* KNbO3 (potassium niobate) (No. 38), Ir at the Nb position, 1 out of 6: DFT (r2SCAN) (remark: doubtful) ΔE_sub 8.2 eV
* ordered BaCdPBr0.75Cl0.25 (No. 160): PET-MAD-S 1.6+D3(BJ) (machine-learned potential) atomic volume 30 Å³/atom
* CsAgSnCl6 (No. 149): DFT (r2SCAN) Hill-averaged shear modulus G_H 4.11 GPa, Young's modulus (Voigt–Reuss–Hill average) 11.24 GPa, single-crystal elastic constant C11 23.37 GPa, single-crystal elastic constant C12 15.22 GPa, single-crystal elastic constant C13 9.91 GPa
* LuScO3 (lutetium scandate) (No. 194): SevenNet-l3i5+D3(BJ) (machine-learned potential) formation energy -3.7 eV/atom
* AlSn4, (001)-oriented film, around 13 angstroms thick, outermost tin swapped out for lead: DFT (r2SCAN) work function 3.9 eV
* In3GaSb4 (Cm), Se substituting for Sb (site 6 of 8), 1 in 24: vdW-DF2 (remark: doubtful: it includes the strain energy of another functional's geometry) ΔE_sub -0.7 eV
* AlGeP (No. 156), (11-20) facet, 9.8 Å slab: HSEsol ionization potential (IP) 5.4 eV
* SrIr5Zn7 (No. 5), neutral Ir vacancy (next to 4 Ir and 6 Zn), relative to the pure elements, supercell of 26 atoms: DFT (PBEsol) E_form 1.3 eV
* Ag8Cu (P-1), (001) surface, 6.1 Å film: DFT (r2SCAN) avg. NN distance r_NN 2.735 Å, slab thickness between the outermost nuclei 5.056 Å, smallest interatomic separation 2.663 Å
* WPd2 (No. 139), neutral Pd-on-W antisite, in the palladium-rich limit, using a cell of 27 atoms: DFT (r2SCAN) E_form -0.1 eV
* NaBeP (No. 129), (101) facet, 13.0 Å slab: DFT (PBEsol) E_surf 0.8 J/m²
* MgZrPdCu (No. 216): EAM (force field) longitudinal wave speed c_L in a polycrystal 4.871 km s⁻¹, v_t (polycrystal) 2.267 km s⁻¹, θ_D from elastic constants 292.9 K
* InAl3As2Sb2 (R3m), (11-20) surface, 10.6 Å film: MS-PBEl theoretical E_g^dir 1.244 eV
* LaCoGeN (P4/nmm), (100) surface, 3.8 Å film: DFT (PBEsol) E_surf 1.4 J/m²
* PtAg3 (No. 221), Al at the Ag position, 1 out of 24: DFT (PBEsol) ΔE_sub -1.9 eV
* Ga4Al2P3Sb3 (Pm), neutral Sb vacancy (next to 2 Al and 2 Ga), 24-atom cell, from the pure elements: DFT (PBEsol) E_form 2.6 eV
* TiNbV (No. 129): DFT (r2SCAN) atomic volume 16 Å³/atom
* Ga6P5As (No. 157), (10-10) facet, 5.8 Å slab: HISS theoretical E_g^dir 2.378 eV
* Mn3Co (P63/mmc): DFT (r2SCAN) density of electronic states g(E) within roughly 0.2 eV on either side of the Fermi level 1.105 states/eV per atom
* CoPt4Zn (No. 123), (110) facet, 5.8 Å slab: PBEsol+SOC theoretical electronic band gap 0.0 eV
* ScPdAuAg (No. 119), (100) facet, 8.0 Å slab: DFT (r2SCAN) work function 4.2 eV
* Ga3As2Sb (No. 157), (10-10) facet, 18.5 Å slab: DFT (PBEsol) E_surf 0.5 J/m²
* MnCoPtZn (No. 216), neutral Mn-on-Pt antisite, simulation box of 32 atoms: DFT (r2SCAN) density of electronic states g(E) within roughly 0.4 eV on either side of the Fermi level 0.590 states/eV per atom, spin polarization P close to the Fermi level -34.63 %, M_tot per cell 45.1 μ_B, max. atomic spin moment m_s 3.846 μ_B
* Zn2SnGeN4 (Pc): DFT (r2SCAN) direction-averaged hole mass m_h (harmonic mean) 0.431 mₑ, enthalpy of mixing ΔH_mix from the Pna21 end members ZnGeN2 and ZnSnN2 4.613 meV atom⁻¹